| compound | space group | system | functional | remark | highest zone-center phonon frequency [cm-1] |
|---|---|---|---|---|---|
| tetragonal WTiGeSi₃ | P4/mmm | - | PET-OMAD-S (machine-learned potential) | without LO-TO splitting | 381 |
| orthorhombic ordered AlAs₀.₇₅Sb₀.₂₅ | Pmm2 | - | PBEsol | without LO-TO splitting | 370 |
| tetragonal Zr₈LiPdAg₂ | I4/mmm | - | r2SCAN | without LO-TO splitting | 407 |
| rhombohedral NaRb₂TlF₆ | R-3 | -2.25% (0001) biaxial strain | r2SCAN | without LO-TO splitting | 502 |
| tetragonal InGaAl₂P₄ | P-42m | +1.6% axial strain in the [001] direction | r2SCAN | without LO-TO splitting | 421 |
| tetragonal BeZn₃Se₄ | I-42m | - | r2SCAN | without LO-TO splitting | 467 |
| MgHgBe2Te4 | P3m1 | on the lattice of CdHgBe2Te4 | PBEsol | without LO-TO splitting | 476 |
| TiVMo2O6 | R3 | +1.2% biaxial strain in the (0001) plane | PET-OMat-S (machine-learned potential) | without LO-TO splitting | 606 |
| trigonal Cd₃SnS₂Te₂ | P3m1 | at p = 6 GPa | HSE06 | without LO-TO splitting | 296 |
| tetragonal WPtNi | I4mm | - | PBEsol | without LO-TO splitting | 261 |
| tetragonal In₂GaSbAs₂ | I-4m2 | - | PET-MAD-S 1.6 (machine-learned potential) | without LO-TO splitting | 236 |
| tetragonal NbCoGa₂ | P4/mmm | -2% axial strain in the [100] direction | r2SCAN | without LO-TO splitting | 256 |
| trigonal SrZrCu₂Zn₂ | P-3m1 | - | PET-OMAD-S (machine-learned potential) | without LO-TO splitting | 203 |
| cubic ordered Cd₀.₇₅Hg₀.₂₅Se | P-43m | - | GAM | without LO-TO splitting | 153 |
| hexagonal NiSn | P6₃/mmc | - | BEEF-vdW | without LO-TO splitting | 238 |
| tetragonal Mn₂InGe | I4mm | - | PET-OMat-S (machine-learned potential) | without LO-TO splitting | 298 |